Calculated properties

Ca3MgPd8 (R3m) by LDA → density of states within about 0.4 eV of the Fermi level 0.608 states/eV per atom
Ni2Si2Zr (I4/mmm) by mTASK → density of states within about 0.4 eV of the Fermi level 0.517 states/eV per atom
Ga3Mg3Ru2 (P-62m), neutral ruthenium monovacancy (V_Ru), 24-atom cell by r2SCAN → density of states within about 0.4 eV of the Fermi level 0.421 states/eV per atom
LaIr2CoAl4 (R-3m), neutral Al vacancy (4-fold site), 32-atom cell by BEEF-vdW → density of states within about 0.4 eV of the Fermi level 0.550 states/eV per atom
Cr3N2 (C2/m), carbon on the nitrogen site (C_N) (site 2 of 3), 1 in 18 by r2SCAN+rVV10 → density of states within about 0.4 eV of the Fermi level 0.774 states/eV per atom
Au3Pd7Zn2 (Fmmm), aluminum on the zinc site (Al_Zn), 1 in 6 by r2SCAN → density of states within about 0.4 eV of the Fermi level 0.624 states/eV per atom
CNNbTa (P3m1) by HSE12s → density of states within about 0.4 eV of the Fermi level 0.308 states/eV per atom
CoCu5Y6 (C2/m) by r2SCAN → density of states within about 0.4 eV of the Fermi level 0.659 states/eV per atom
NTi4 (Pm-3m), neutral nitrogen monovacancy (V_N), 35-atom cell by r2SCAN+D3(BJ)-ATM → density of states within about 0.4 eV of the Fermi level 0.969 states/eV per atom
Au2NiPdSn4 (P2/m), aluminum on the tin site (Al_Sn) (6-fold site), 1 in 16 by r2SCAN → density of states within about 0.4 eV of the Fermi level 0.393 states/eV per atom
PtGe2 (P-1), neutral Pt vacancy, 36-atom cell by optB88-vdW → density of states within about 0.4 eV of the Fermi level 0.419 states/eV per atom
B4TaW2 (Immm) by r2SCAN+SOC → density of states within about 0.4 eV of the Fermi level 0.306 states/eV per atom
A15 AsV3 by rMS-RPBEl → density of states within about 0.4 eV of the Fermi level 0.727 states/eV per atom
CuIr3La4 (Pmm2), neutral lanthanum monovacancy (V_La) (next to 4 Cu and 3 Ir), 32-atom cell by PBEsol → density of states within about 0.4 eV of the Fermi level 0.522 states/eV per atom
AgAu2GaSc4 (R-3m) by PBEsol → density of states within about 0.4 eV of the Fermi level 0.867 states/eV per atom
Al2CuIr2NiTi2 (P-4m2), neutral iridium antisite on the titanium site (Ir_Ti), 32-atom cell by r2SCAN+rVV10 → density of states within about 0.4 eV of the Fermi level 0.574 states/eV per atom
Ag3Mg2Sc3 (P-1), neutral silver antisite on the magnesium site (Ag_Mg), 32-atom cell by HSE06 → density of states within about 0.4 eV of the Fermi level 0.543 states/eV per atom
ScNi4As2 (P42/mnm), Zr substituting for Sc, 1 in 4 by r2SCAN+rVV10 → density of states within about 0.4 eV of the Fermi level 0.693 states/eV per atom
AlCaPtSr (R3m), gold on the platinum site (Au_Pt), 25% Au by rMS-RPBEl → density of states within about 0.4 eV of the Fermi level 0.780 states/eV per atom
LaRuGe3 (I4mm), Si substituting for Ge (5-fold site), 1 in 15 by PBEsol → density of states within about 0.4 eV of the Fermi level 0.390 states/eV per atom
D019 WCo3 (P63/mmc), In substituting for W, 1 in 6 by BEEF-vdW → density of states within about 0.4 eV of the Fermi level 1.019 states/eV per atom, spin polarisation near the Fermi level -12.10 %, net spin moment of the cell 6.265 μB, largest spin moment on one atom 0.444 μB
BaCu3O4 (Cmmm), lithium on the copper site (Li_Cu) (site 1 of 2), 16.7% Li by PBEsol (remark: doubtful: the moment doesn't fit the electron count, so bands are partly filled on this k-mesh) → density of states within about 0.4 eV of the Fermi level 0.310 states/eV per atom, spin polarisation near the Fermi level 17.42 %, net spin moment of the cell 1.553 μB, largest spin moment on one atom 0.332 μB
Au2Nb (P6/mmm), germanium on the niobium site (Ge_Nb), 1 in 9 by HSEsol → density of states within about 0.4 eV of the Fermi level 0.355 states/eV per atom
Au8BiCu4 (C2/m), silver on the gold site (Ag_Au) (14-fold site), 1 in 16 by r2SCAN → density of states within about 0.4 eV of the Fermi level 0.337 states/eV per atom